vapor-phase ligand metathesis of RuCl2(CO)3 with Al(CH3)3 giving Ru(CH3)Cl(CO)3 and Al(CH3)2Cl by transition-state theory with Eckart tunneling on ωB97M-V//ωB97X-D3(BJ) (ωB97X-V for some structures) (remark: not checked against measurements; in ωB97M-V at 300 °C it's limited by collisions, so only an upper bound; overstated, as the saddle lies below the reactants; the pair may be trapped as a complex) => log10 of the ratio of reaction rate to collision rate at 100 °C in the high-pressure limit 0.0, log10 of the ratio of reaction rate to collision rate at 200 °C in the high-pressure limit 0.0, log10 of the ratio of reaction rate to collision rate at 300 °C in the high-pressure limit 0.0, log10 of the ratio of reaction rate to collision rate at 400 °C in the high-pressure limit 0.0
hexagonal GaN, F–Si defect pair (F_i–Si_Ga), charge 0, Cs symmetry, local vibrational mode: the highest of 10 found about its light atoms by PBEsol at r²SCAN's lattice (remark: further local modes may be missing) => harmonic vibrational frequency 821 cm^-1
GaAs(110) surface carrying 8.9 adsorbed bromine atoms per nm², with no adsorbates beforehand, reaction Br(g) → Br(surface), 1.35 nm^2 surface supercell by r²SCAN+rVV10 (remark: this method missed its lab check on metals; a rebuilt layer, which a real surface needn't reach) => cumulative average reaction energy up to this coverage, starting from zero -2.69 eV
H3O⁺-mediated Sc–N bond hydrolysis in Sc(OH)2(H2O)–NHSc(OH)2(H2O) (ScN cluster model) in aqueous solution, 3 more waters included explicitly, 1 mol dm⁻³ etchant, proceeds by hydrolysis by PBE0-D3(BJ)/SMD//B3LYP-D4 (remark: this method missed its lab check; the change with temperature is unreliable; the metal has fewer neighbors than in many solids, so may react far more easily than its film; the metal may hold too few waters; ωB97M-V's barriers on metals are below measured ones; forms with a further bridge, which can be much lower, were left out) => log10 of the per-bond transition state theory rate in s⁻¹ at 80 °C in 1 M etchant 5.4, log10 of the per-bond transition state theory rate in s⁻¹ at 160 °C in 1 M etchant 6.6
[Ce(HSO4)(H2O)8]³⁺(aq) ⇌ [Ce(SO4)(H2O)7]²⁺(aq) + H2O(aq) + H⁺(aq), ligand, in any protonation state: sulfate by ωB97M-V/SMD//B3LYP-D4 with no outer waters and a literature proton hydration energy (remark: this method missed its lab check; the method's mean absolute error on like measurements is 4.1 log units) => ionisation constant pKa at 25 °C -15.0, standard Gibbs free energy of reaction at 25 °C -85.5 kJ/mol
hydroxylated α-Al2O3(0001) surface with 15.3 bridging OH groups per nm², band of the scissor of CH2 bonded to two C (mixed with the bend of CH bonded to two C and Ru; 2 modes per cell) at the reacting site after the step Ru(chd)(CO)3 → Ru(chd)(CO)2* + CO (chd = 1,3-cyclohexadiene), supercell cross-section 1.4 nm² by rev-vdW-DF2 (remark: such values missed their lab check in r2SCAN+rVV10; the product may have lower forms) => intensity-weighted centroid of the harmonic frequencies 1446 cm^-1
sp²-bonded a-BN, reaction B-N + H2S → B-SH + H-N of one molecule with one B-N bond, for cleavage of one 1.48 Å bond chosen for its low transition- and final-state energies, with attack on B bound to 3 N and the leaving N bridging 3 B at 102° and 143° to the cleaved bond by r²SCAN+rVV10 (remark: barely checked against measurements; the glass is a bond-switching model; probably about 0.2 eV too low, to judge by coupled cluster on molecules; the highest of 2 saddles) => ETS (vs. free gas + empty glass) 0.11 eV, E_act with respect to the molecule's most favorable state next to the bond 0.64 eV
added Ir atom in a-In2O3, q = -1, EF = Eg/2 above the VBM, average of the lowest-energy sites of all cells by HSE06 on r²SCAN geometries (remark: not checked against measurements; a learned potential made the glass; charge or spin leaves the guest in some cells; an electronic state is unsure) => incorporation energy relative to an isolated Ir atom -3.43 eV
the gas-phase dissociation TiCl3(hmds) → TiCl2(hmds) + Cl, hmds: bis(trimethylsilyl)amido by ωB97M-V//ωB97X-D3(BJ) (remark: not checked against measurements) => bond dissociation energy at 0 K 3.75 eV
wurtzite AlN in P63mc, As on N's site, net spin 1 μB at charge +1 and 0 μB at charge 0 by DD-r²SCAN (remark: such values missed their lab check) => structural relaxation energy of the q = +1 state from the atomic positions of the q = 0 state 0.77 eV, SHR in charge state +1, from the geometry of charge state 0 16, effective phonon energy ħΩ in charge state +1, along the +1/0 configuration coordinate 41 meV, structural relaxation energy of the q = 0 state from the atomic positions of the q = +1 state 0.91 eV, SHR in charge state 0, from the geometry of charge state +1 16, effective phonon energy ħΩ in charge state 0, along the +1/0 configuration coordinate 51 meV
H-terminated Si(110) (one H per surface Si) after addition of 2.4 HF per nm², recoil ejection of SiF3 from the surface, SiF3 with 1 Si-Si bond to the surface given 5.433 eV of translational energy straight out along the normal, its Si starting 0.95 Å under the highest atom, single run in a 1.25 nm² cell at 0 K by r²SCAN molecular dynamics => strongest force attracting the SiF3 species back towards the surface 2.29 eV/Å, distance risen by the SiF3 when the restoring force peaks 1.02 Å, SiF3 exit angle relative to the normal as it clears the surface 11 °, in-plane COM kinetic energy of the outgoing SiF3 as it escapes the surface 0.03 eV, kinetic energy of SiF3 in its center-of-mass frame as it clears the surface 0.04 eV, lattice kinetic energy as the departing SiF3 clears the slab 0.49 eV
4H-SiC, Co at the Si position (Co_Si), 4H polytype, charge +1, on the Si site with 4 C at 1.89 to 1.90 Å, atom: Co with 4 C at 1.88 to 1.90 Å, part of the defect by PBEsol ΔSCF on r²SCAN geometries (remark: such values missed their lab check, which had only other elements) => ΔEB(Co 2p) relative to Co_i (q = -1) 3.60 eV